{"compound": "N on O's site in amorphous InGaZnO4", "system": "at an O site originally bonded to Ga at 1.89 Å, Zn at 2.02 Å, In at 2.18 Å, Fermi level at the conduction band minimum, against ½N2 and ½O2", "method": "r²SCAN", "remark": "a learned potential made the glass; not checked against measurements, and a related check on crystals missed; one site in one model", "formation energy of the defect in the +1 charge state [eV]": 5.73, "formation energy of the defect in the -1 charge state [eV]": 3.90}
{"compound": "the reaction EtCpH* → (EtCp)* + H* on Mo(110)", "system": "EtCpH: 1-ethylcyclopentadiene", "method": "r2SCAN+rVV10//rev-vdW-DF2", "remark": "the same calculation in rev-vdW-DF2 missed its lab check", "transition-state energy relative to the adsorbed reactant [eV]": 0.27, "transition-state energy referenced to the vapour-phase reactant [eV]": -2.62}